First-principles data

Ni5Ge (space group Cmmm), on the lattice of Ni5Si | PBEsol (remark: without LO-TO splitting) | top optical phonon: 321 cm⁻¹
Mg2LuNbO6 (space group R3) | PBEsol (remark: doubtful) | mean electron mass: 2.18 electron masses
Pb2ZnS3 (space group Cmcm) | HSE06 | computed smallest direct gap: 1.701 eV
TiNbC (space group R-3m) | PBEsol | lowest optical phonon at the zone centre (negative if imaginary): -42.13 cm⁻¹